DFT results

rMS-RPBEl gives RuAgPtNiAl4 (space group Pmmm) a computed energy band gap of 0.0 eV.